{"formula": "SiO₂ glass", "case": "reaction Si-O + HF → Si-F + H-O of one molecule with one Si-O bond, at one 1.63 Å bond picked as typical, with the attacked Si bonded to 4 O, and the leaving O to 2 Si at an angle of 126° to the bond", "xc": "rev-vdW-DF2 on r²SCAN+rVV10 geometries", "remark": "barely checked against measurements; a learned potential made the glass; probably about 0.2 eV too low, to judge by coupled cluster on molecules; the highest of 2 saddles", "energy of the activated complex relative to the free gas and the bare glass [eV]": 0.99, "activation energy relative to the molecule's lowest-energy state next to the bond [eV]": 1.37}
{"formula": "amorphous Si₃N₄ with surface densities of 4.3 NH₂ and 4.3 NH per nm²", "case": "reaction N-H* + Ru(tmm)(CO)3 → N-Ru(CO)3(tmm·H)* (Ru(tmm)(CO)3 = tricarbonyl(trimethylenemethane)ruthenium) at a full inhibitor layer of trichloro(propyl)silane (bound by Si(nPr)Cl3 + H* → SiC3H7Cl2* + HCl; 2.6 per nm²), 1.16 nm² cell", "xc": "HSE06-D3(BJ)//r²SCAN+rVV10", "remark": "not checked against measurements; a higher saddle may lie on the way; from a constrained structure, not a true saddle; its edge-sharing tetrahedra may be unusually reactive; one patch of a glass that a learned potential made; the slab has a lower form", "transition-state level, with the zero of energy at the separated reactants [eV]": 2.38, "activation energy from the adsorbed state [eV]": 3.03, "ΔE_TS = E_TS(with inhibitor) − E_TS(without inhibitor), best site on each surface [eV]": 2.03}
{"formula": "Ru(0001) (clean surface)", "case": "reaction Hf(NMe2)4 → C8H23HfN4* + H* (by C-H scission; Hf(NMe2)4 = tetrakis(dimethylamido)hafnium) at a full inhibitor layer of 1,3-dimethylimidazol-2-ylidene (bound by IMe → C5H7N2* + ½ H2; 3.8 per nm²), less one molecule per cell,, 1.57 nm² cell", "xc": "optB88-vdW//r²SCAN+rVV10", "remark": "not checked against measurements", "transition-state level, with the zero of energy at the separated reactants [eV]": 0.26, "activation energy from the adsorbed state [eV]": 1.48, "ΔE_TS = E_TS(with inhibitor) − E_TS(without inhibitor), best site on each surface [eV]": 2.99, "reaction energy to the adsorbed products, relative to the separated reactants [eV]": -0.58}
{"formula": "W(110) (clean surface)", "case": "reaction Hf(NMe2)4 → Hf(NMe2)3* + NMe2* (Hf(NMe2)4 = tetrakis(dimethylamido)hafnium) at a full inhibitor layer of hexanethiol (bound by HexSH → C6H13S* + ½ H2; 6.1 per nm²), less one molecule per cell,, 1.48 nm² cell", "xc": "optB88-vdW//r²SCAN+rVV10", "remark": "not checked against measurements; from a constrained structure, not a true saddle; the reference layer relaxed to a lower form", "transition-state level, with the zero of energy at the separated reactants [eV]": 6.48, "activation energy from the adsorbed state [eV]": 7.51, "ΔE_TS = E_TS(with inhibitor) − E_TS(without inhibitor), best site on each surface [eV]": 9.44}